Relaxed structures from a DFT study of Mg on Au's site at the 1/2⟨110⟩ 60° dislocation in Au (Fm-3m)

They can include metastable forms and reference structures, such as a clean host or a free molecule. Learned potentials proposed many of the starting structures, and made any amorphous part.

The defect in the dipole's cell (Au629Mg), relaxed in PBEsol with the first 423 atoms held:
630
Lattice="43.9403 0 -0.7218 1.2405 28.2963 0.7132 0 0 8.6613" pbc="T T T"
Au 20.598 1.246 -0.286
Au 22.343 3.484 -0.265
Au 42.462 10.467 -0.264
Au 44.093 12.923 -0.321
Au 29.203 5.614 -0.243
Au 34.266 5.583 -0.192
Au 24.117 5.735 -0.234
Au 30.933 7.942 -0.177
Au 25.957 8.037 -0.189
Au 40.888 8.031 -0.162
Au 37.557 10.347 -0.157
Au 39.202 12.779 -0.186
Au 41.219 1.049 -0.068
Au 39.33 5.637 -0.109
Au 35.922 7.942 -0.146
Au 32.637 10.303 -0.128
Au 27.719 10.375 -0.126
Au 42.842 3.41 -0.025
Au 24.541 12.894 -0.036
Au 21.354 15.452 0.074
Au 19.93 20.302 0.224
Au 3.418 10.666 0.269
Au 1.867 8.208 0.388
Au 1.799 15.387 0.369
Au 20.11 27.293 0.397
Au 0.494 5.775 0.713
Au 44.384 24.811 0.692
Au 2.457 1.239 0.805
Au 4.097 3.591 0.917
Au 7.662 1.351 1.085
Au 18.012 1.334 1.193
Au 12.848 1.4 1.218
Au 19.751 3.582 1.217
Au 31.735 5.588 1.218
Au 26.666 5.664 1.198
Au 21.545 5.822 1.233
Au 5.761 5.899 1.224
Au 43.357 8.107 1.224
Au 40.011 10.398 1.245
Au 41.647 12.837 1.196
Au 43.294 15.285 1.17
Au 9.334 3.659 1.262
Au 14.542 3.7 1.284
Au 36.798 5.597 1.295
Au 16.305 5.97 1.303
Au 33.429 7.931 1.283
Au 28.44 7.978 1.257
Au 38.409 7.977 1.301
Au 23.492 8.119 1.263
Au 18.646 8.322 1.307
Au 30.175 10.324 1.317
Au 35.1 10.313 1.308
Au 25.274 10.454 1.323
Au 43.805 1.14 1.448
Au 40.27 3.332 1.357
Au 41.872 5.698 1.374
Au 11.007 5.981 1.366
Au 9.122 8.33 1.445
Au 13.89 8.419 1.369
Au 20.42 10.669 1.357
Au 15.572 10.831 1.417
Au 22.11 13.006 1.426
Au 10.721 10.801 1.496
Au 12.356 13.234 1.533
Au 17.24 13.196 1.471
Au 18.917 15.545 1.533
Au 4.005 22.616 1.545
Au 2.067 27.171 1.468
Au 5.866 10.718 1.619
Au 7.485 13.149 1.627
Au 9.132 15.587 1.625
Au 14.023 15.634 1.564
Au 20.619 17.889 1.6
Au 10.79 18.008 1.618
Au 15.715 18.008 1.606
Au 7.477 20.34 1.625
Au 12.456 20.394 1.639
Au 9.081 22.722 1.625
Au 5.604 24.982 1.56
Au 7.237 27.334 1.633
Au 4.296 8.295 1.67
Au 4.246 15.476 1.737
Au 5.88 17.917 1.686
Au 2.531 20.204 1.712
Au 17.445 20.357 1.665
Au 14.144 22.739 1.703
Au 19.211 22.674 1.725
Au 10.732 25.063 1.705
Au 0.971 10.565 1.813
Au 2.598 13.026 1.765
Au 0.98 17.745 1.847
Au 20.953 24.951 1.775
Au 15.841 25.058 1.786
Au 12.407 27.382 1.825
Au 17.54 27.356 1.858
Au 43.414 27.073 2.108
Au 1.488 3.501 2.22
Au 3.093 5.848 2.314
Au 5.052 1.319 2.366
Au 20.598 1.246 2.601
Au 10.262 1.38 2.627
Au 22.343 3.484 2.622
Au 6.723 3.623 2.591
Au 29.203 5.614 2.644
Au 42.462 10.467 2.623
Au 44.093 12.923 2.566
Au 44.024 20.101 2.555
Au 15.429 1.388 2.66
Au 11.938 3.695 2.737
Au 17.148 3.66 2.698
Au 34.266 5.583 2.695
Au 24.117 5.735 2.653
Au 18.942 5.908 2.709
Au 30.933 7.942 2.711
Au 35.922 7.942 2.741
Au 25.957 8.037 2.698
Au 40.888 8.031 2.725
Au 21.054 8.219 2.725
Au 37.557 10.347 2.73
Au 39.202 12.779 2.701
Au 41.219 1.049 2.819
Au 39.33 5.637 2.779
Au 8.383 5.939 2.796
Au 13.651 5.997 2.784
Au 11.514 8.386 2.846
Au 16.263 8.397 2.781
Au 32.637 10.303 2.759
Au 27.719 10.375 2.761
Au 22.843 10.556 2.78
Au 17.998 10.77 2.828
Au 42.842 3.41 2.863
Au 13.146 10.839 2.897
Au 24.541 12.894 2.851
Au 19.678 13.114 2.891
Au 14.798 13.238 2.943
Au 1.439 22.538 2.922
Au 3.031 24.902 2.941
Au 6.713 8.3 2.967
Au 8.297 10.752 2.992
Au 9.92 13.196 3.019
Au 21.354 15.452 2.961
Au 11.576 15.624 3.033
Au 16.472 15.608 2.99
Au 18.173 17.963 3.049
Au 6.548 22.679 3.028
Au 4.653 27.264 2.984
Au 5.044 13.1 3.134
Au 6.69 15.538 3.118
Au 8.333 17.971 3.086
Au 13.252 18.023 3.052
Au 4.998 20.283 3.091
Au 19.93 20.302 3.111
Au 9.963 20.378 3.069
Au 14.952 20.387 3.098
Au 11.613 22.74 3.112
Au 8.168 25.039 3.072
Au 3.418 10.666 3.156
Au 3.428 17.845 3.199
Au 16.676 22.719 3.165
Au 18.393 25.019 3.232
Au 13.289 25.069 3.204
Au 9.827 27.364 3.191
Au 1.867 8.208 3.275
Au 1.799 15.387 3.256
Au 20.11 27.293 3.284
Au 14.975 27.384 3.3
Au 0.494 5.775 3.6
Au 44.384 24.811 3.579
Au 2.457 1.239 3.692
Au 4.097 3.591 3.804
Au 7.662 1.351 3.972
Au 18.012 1.334 4.08
Au 12.848 1.4 4.105
Au 19.751 3.582 4.104
Au 9.334 3.659 4.149
Au 31.735 5.588 4.105
Au 26.666 5.664 4.085
Au 21.545 5.822 4.12
Au 5.761 5.899 4.111
Au 28.44 7.978 4.144
Au 43.357 8.107 4.111
Au 40.011 10.398 4.132
Au 41.647 12.837 4.083
Au 43.294 15.285 4.057
Au 40.27 3.332 4.244
Au 14.542 3.7 4.171
Au 36.798 5.597 4.182
Au 16.305 5.97 4.191
Au 33.429 7.931 4.17
Au 38.409 7.977 4.188
Au 23.492 8.119 4.15
Au 18.646 8.322 4.194
Au 30.175 10.324 4.204
Au 35.1 10.313 4.195
Au 25.274 10.454 4.21
Au 20.42 10.669 4.245
Au 43.805 1.14 4.335
Au 41.872 5.698 4.261
Au 11.007 5.981 4.253
Au 9.122 8.33 4.332
Au 13.89 8.419 4.257
Au 15.572 10.831 4.304
Au 22.11 13.006 4.313
Au 10.721 10.801 4.383
Au 12.356 13.234 4.42
Au 17.24 13.196 4.358
Au 18.917 15.545 4.42
Au 4.005 22.616 4.433
Au 5.604 24.982 4.447
Au 2.067 27.171 4.355
Au 5.866 10.718 4.506
Au 7.485 13.149 4.514
Au 9.132 15.587 4.512
Au 14.023 15.634 4.451
Au 20.619 17.889 4.487
Au 10.79 18.008 4.505
Au 15.715 18.008 4.493
Au 7.477 20.34 4.512
Au 12.456 20.394 4.526
Au 9.081 22.722 4.512
Au 7.237 27.334 4.52
Au 4.296 8.295 4.557
Au 4.246 15.476 4.624
Au 5.88 17.917 4.573
Au 2.531 20.204 4.599
Au 17.445 20.357 4.552
Au 14.144 22.739 4.59
Au 19.211 22.674 4.612
Au 10.732 25.063 4.592
Au 0.971 10.565 4.7
Au 2.598 13.026 4.652
Au 0.98 17.745 4.734
Au 20.953 24.951 4.662
Au 15.841 25.058 4.673
Au 12.407 27.382 4.712
Au 17.54 27.356 4.746
Au 43.414 27.073 4.996
Au 1.488 3.501 5.107
Au 3.093 5.848 5.201
Au 5.052 1.319 5.253
Au 44.024 20.101 5.442
Au 20.598 1.246 5.488
Au 10.262 1.38 5.514
Au 15.429 1.388 5.547
Au 22.343 3.484 5.51
Au 6.723 3.623 5.478
Au 29.203 5.614 5.531
Au 24.117 5.735 5.54
Au 42.462 10.467 5.51
Au 44.093 12.923 5.453
Au 11.938 3.695 5.624
Au 17.148 3.66 5.586
Au 34.266 5.583 5.582
Au 18.942 5.908 5.596
Au 30.933 7.942 5.598
Au 35.922 7.942 5.628
Au 25.957 8.037 5.586
Au 40.888 8.031 5.612
Au 21.054 8.219 5.612
Au 32.637 10.303 5.647
Au 37.557 10.347 5.617
Au 27.719 10.375 5.648
Au 39.202 12.779 5.588
Au 41.219 1.049 5.706
Au 39.33 5.637 5.666
Au 8.383 5.94 5.683
Au 13.651 5.997 5.671
Au 11.514 8.386 5.733
Au 16.263 8.397 5.668
Au 22.843 10.556 5.667
Au 17.998 10.77 5.715
Au 24.541 12.894 5.738
Au 42.842 3.41 5.75
Au 13.145 10.839 5.784
Au 19.678 13.114 5.778
Au 14.798 13.238 5.83
Au 21.354 15.452 5.848
Au 1.439 22.538 5.809
Au 3.031 24.902 5.828
Au 6.713 8.3 5.855
Au 8.297 10.752 5.879
Au 9.92 13.196 5.906
Au 11.576 15.624 5.92
Au 16.472 15.608 5.877
Au 13.252 18.023 5.939
Au 18.173 17.963 5.936
Au 6.548 22.679 5.916
Au 4.653 27.264 5.871
Au 3.418 10.666 6.043
Au 5.044 13.1 6.021
Au 6.69 15.538 6.005
Au 8.333 17.971 5.973
Au 4.998 20.283 5.978
Au 19.93 20.302 5.998
Au 9.963 20.378 5.956
Au 14.952 20.387 5.985
Au 11.613 22.74 5.999
Au 8.168 25.039 5.959
Au 1.799 15.387 6.143
Au 3.428 17.845 6.086
Au 16.676 22.719 6.052
Au 18.393 25.019 6.119
Au 13.289 25.069 6.091
Au 9.827 27.364 6.078
Au 1.867 8.208 6.162
Au 20.11 27.293 6.171
Au 14.975 27.384 6.187
Au 0.494 5.775 6.487
Au 44.384 24.811 6.466
Au 2.457 1.239 6.579
Au 4.097 3.591 6.692
Au 7.662 1.351 6.859
Au 43.294 15.285 6.944
Au 18.012 1.334 6.968
Au 12.848 1.4 6.992
Au 19.751 3.582 6.991
Au 9.334 3.659 7.037
Au 31.735 5.588 6.992
Au 26.666 5.664 6.973
Au 21.545 5.822 7.007
Au 5.761 5.899 6.998
Au 28.44 7.978 7.031
Au 23.492 8.119 7.038
Au 43.357 8.107 6.999
Au 40.011 10.398 7.019
Au 41.647 12.837 6.971
Au 40.27 3.332 7.131
Au 14.542 3.7 7.058
Au 36.798 5.597 7.069
Au 41.872 5.698 7.149
Au 11.007 5.981 7.14
Au 16.305 5.97 7.078
Au 33.429 7.931 7.057
Au 38.409 7.977 7.075
Au 18.646 8.322 7.081
Au 13.89 8.419 7.144
Au 30.175 10.324 7.091
Au 35.1 10.313 7.083
Au 25.274 10.454 7.098
Au 20.42 10.669 7.131
Au 43.805 1.14 7.223
Au 9.122 8.33 7.219
Au 15.572 10.831 7.191
Au 22.11 13.006 7.2
Au 17.24 13.196 7.245
Au 2.067 27.171 7.242
Au 10.721 10.801 7.27
Au 12.356 13.234 7.307
Au 18.917 15.545 7.307
Au 14.023 15.634 7.338
Au 4.005 22.616 7.32
Au 5.604 24.982 7.334
Au 4.296 8.295 7.444
Au 5.866 10.718 7.393
Au 7.485 13.149 7.402
Au 9.132 15.587 7.399
Au 20.619 17.889 7.374
Au 10.79 18.008 7.392
Au 15.715 18.008 7.38
Au 7.477 20.34 7.399
Au 12.456 20.394 7.413
Au 17.445 20.357 7.439
Au 9.081 22.722 7.399
Au 7.237 27.334 7.407
Au 2.598 13.026 7.539
Au 4.246 15.476 7.511
Au 5.88 17.917 7.461
Au 2.531 20.204 7.486
Au 14.144 22.739 7.477
Au 19.211 22.674 7.499
Au 20.953 24.951 7.549
Au 10.732 25.063 7.479
Au 0.971 10.565 7.586
Au 0.98 17.745 7.621
Au 15.841 25.058 7.56
Au 12.407 27.382 7.599
Au 17.54 27.356 7.633
Au 43.414 27.073 7.883
Au 1.488 3.502 7.994
Au 5.052 1.319 8.14
Au 3.093 5.848 8.088
Au 44.024 20.101 8.33
Au 10.262 1.38 8.401
Au 15.429 1.388 8.434
Au 6.723 3.623 8.365
Au 11.938 3.695 8.511
Au 17.148 3.66 8.472
Au 18.942 5.908 8.483
Au 21.054 8.219 8.499
Au 8.383 5.939 8.569
Au 13.651 5.997 8.558
Au 11.514 8.386 8.62
Au 16.263 8.397 8.555
Au 22.843 10.556 8.554
Au 17.998 10.77 8.602
Au 6.713 8.3 8.741
Au 13.146 10.839 8.671
Au 19.678 13.114 8.665
Au 14.798 13.238 8.717
Au 1.439 22.538 8.695
Au 3.031 24.902 8.715
Au 8.297 10.752 8.766
Au 9.92 13.196 8.793
Au 11.576 15.624 8.807
Au 16.472 15.608 8.764
Au 13.252 18.023 8.826
Au 18.173 17.963 8.823
Au 9.963 20.378 8.843
Au 6.548 22.679 8.802
Au 8.168 25.039 8.846
Au 4.653 27.264 8.757
Au 5.044 13.1 8.908
Au 6.69 15.538 8.892
Au 8.333 17.971 8.86
Au 4.998 20.283 8.865
Au 14.952 20.387 8.872
Au 11.613 22.74 8.886
Au 16.676 22.719 8.939
Au 3.428 17.845 8.973
Au 18.393 25.019 9.006
Au 13.289 25.069 8.977
Au 9.827 27.364 8.965
Au 14.975 27.384 9.074
Au 30.898 0.944 -0.376
Au 25.764 1.046 -0.358
Au 36.049 0.96 -0.274
Au 27.482 3.317 -0.307
Au 32.586 3.255 -0.282
Au 37.708 3.281 -0.155
Au 40.848 15.214 -0.2
Au 42.472 17.647 -0.218
Au 29.422 12.727 -0.065
Au 34.317 12.699 -0.105
Au 35.973 15.124 -0.089
Au 37.594 17.568 -0.06
Au 31.096 15.092 -0.015
Au 26.217 15.23 0.034
Au 32.747 17.492 0.032
Au 39.177 20.021 -0.029
Au 27.899 17.573 0.098
Au 23.052 17.79 0.144
Au 29.634 19.941 0.145
Au 34.368 19.951 0.087
Au 37.487 22.381 0.125
Au 24.839 20.128 0.201
Mg 32.248 22.305 0.15
Au 26.934 22.432 0.218
Au 33.913 24.606 0.187
Au 28.725 24.672 0.227
Au 21.759 22.607 0.272
Au 39.149 24.695 0.323
Au 23.529 24.862 0.303
Au 30.448 26.94 0.266
Au 35.611 26.944 0.293
Au 25.275 27.096 0.325
Au 40.818 26.998 0.546
Au 42.775 22.468 0.582
Au 33.467 0.94 1.096
Au 28.334 0.978 1.067
Au 23.184 1.143 1.117
Au 30.035 3.274 1.138
Au 35.143 3.259 1.213
Au 24.92 3.389 1.151
Au 38.635 0.983 1.282
Au 36.761 12.733 1.305
Au 38.408 15.169 1.305
Au 40.024 17.599 1.316
Au 41.595 20.021 1.273
Au 31.87 12.693 1.362
Au 26.977 12.795 1.392
Au 33.537 15.091 1.395
Au 35.171 17.522 1.432
Au 28.653 15.141 1.455
Au 23.785 15.341 1.498
Au 30.323 17.501 1.511
Au 36.767 19.991 1.486
Au 25.476 17.677 1.568
Au 31.997 19.925 1.562
Au 27.249 20.022 1.62
Au 34.863 22.345 1.568
Au 29.583 22.362 1.62
Au 31.337 24.612 1.629
Au 22.397 20.224 1.661
Au 40.114 22.417 1.685
Au 24.327 22.522 1.692
Au 36.538 24.663 1.657
Au 26.122 24.76 1.709
Au 33.023 26.924 1.705
Au 27.864 27.003 1.733
Au 38.207 26.968 1.83
Au 22.688 27.201 1.808
Au 41.774 24.726 1.989
Au 30.898 0.944 2.511
Au 25.763 1.047 2.529
Au 36.043 0.956 2.612
Au 27.481 3.319 2.579
Au 32.586 3.255 2.605
Au 37.706 3.279 2.732
Au 40.848 15.214 2.688
Au 42.471 17.647 2.669
Au 29.421 12.727 2.822
Au 34.317 12.696 2.781
Au 35.973 15.124 2.798
Au 37.594 17.569 2.827
Au 31.096 15.091 2.872
Au 26.217 15.23 2.921
Au 32.751 17.477 2.921
Au 39.177 20.019 2.856
Au 27.898 17.57 2.985
Au 23.052 17.79 3.031
Au 29.628 19.934 3.038
Au 34.374 19.932 2.972
Au 32.222 22.331 3.009
Au 37.504 22.381 3.017
Au 24.837 20.126 3.087
Au 26.919 22.435 3.107
Au 33.93 24.626 3.076
Au 28.724 24.676 3.114
Au 21.755 22.606 3.158
Au 39.151 24.697 3.21
Au 23.527 24.86 3.189
Au 30.44 26.949 3.158
Au 35.606 26.938 3.18
Au 25.273 27.096 3.211
Au 40.819 26.999 3.433
Au 42.778 22.467 3.469
Au 33.465 0.939 3.983
Au 28.33 0.987 3.955
Au 23.184 1.142 4.004
Au 30.036 3.273 4.026
Au 24.92 3.39 4.038
Au 35.143 3.259 4.1
Au 38.634 0.983 4.168
Au 31.869 12.692 4.249
Au 36.761 12.731 4.191
Au 38.408 15.17 4.192
Au 40.024 17.6 4.204
Au 41.595 20.021 4.16
Au 26.977 12.795 4.279
Au 28.653 15.141 4.342
Au 33.54 15.079 4.283
Au 35.174 17.519 4.322
Au 23.785 15.341 4.386
Au 30.325 17.5 4.398
Au 32.004 19.913 4.449
Au 36.767 19.992 4.374
Au 25.476 17.677 4.455
Au 27.245 20.023 4.507
Au 22.396 20.224 4.548
Au 34.868 22.339 4.451
Au 29.555 22.362 4.508
Au 31.321 24.626 4.53
Au 36.538 24.659 4.546
Au 40.121 22.419 4.573
Au 24.316 22.522 4.58
Au 26.118 24.762 4.596
Au 33.018 26.924 4.593
Au 27.86 27.006 4.62
Au 38.206 26.968 4.717
Au 22.688 27.201 4.694
Au 41.775 24.727 4.876
Au 30.897 0.943 5.399
Au 25.763 1.047 5.417
Au 36.043 0.955 5.499
Au 27.481 3.319 5.469
Au 32.587 3.255 5.492
Au 37.706 3.279 5.619
Au 40.848 15.215 5.574
Au 42.472 17.647 5.555
Au 29.421 12.726 5.709
Au 34.318 12.695 5.671
Au 35.974 15.123 5.685
Au 37.595 17.569 5.715
Au 39.177 20.021 5.744
Au 31.095 15.09 5.76
Au 26.217 15.231 5.809
Au 32.751 17.477 5.801
Au 27.898 17.571 5.873
Au 23.052 17.79 5.919
Au 29.629 19.934 5.918
Au 34.376 19.935 5.861
Au 32.207 22.332 5.946
Au 37.5 22.381 5.898
Au 24.837 20.127 5.975
Au 26.914 22.435 5.989
Au 21.756 22.606 6.047
Au 33.928 24.627 5.957
Au 28.723 24.678 6
Au 30.441 26.947 6.04
Au 39.15 24.698 6.097
Au 23.528 24.861 6.077
Au 35.606 26.939 6.069
Au 25.274 27.097 6.099
Au 40.819 26.999 6.321
Au 42.774 22.467 6.357
Au 28.334 0.977 6.842
Au 33.465 0.94 6.87
Au 23.184 1.142 6.892
Au 30.035 3.274 6.913
Au 24.921 3.389 6.925
Au 35.143 3.259 6.987
Au 41.594 20.021 7.048
Au 38.634 0.984 7.055
Au 31.87 12.693 7.137
Au 36.761 12.732 7.079
Au 38.408 15.169 7.079
Au 40.025 17.6 7.091
Au 26.977 12.795 7.166
Au 28.652 15.141 7.229
Au 33.537 15.09 7.171
Au 35.171 17.52 7.21
Au 23.785 15.342 7.273
Au 30.323 17.499 7.285
Au 25.477 17.678 7.342
Au 32.001 19.92 7.337
Au 36.767 19.992 7.263
Au 34.855 22.348 7.334
Au 27.248 20.023 7.394
Au 22.397 20.225 7.435
Au 29.574 22.366 7.393
Au 31.341 24.603 7.434
Au 36.537 24.663 7.434
Au 40.11 22.418 7.46
Au 24.327 22.523 7.468
Au 26.121 24.76 7.484
Au 33.022 26.921 7.483
Au 27.863 27.002 7.508
Au 38.208 26.969 7.604
Au 22.688 27.201 7.581
Au 41.773 24.726 7.763
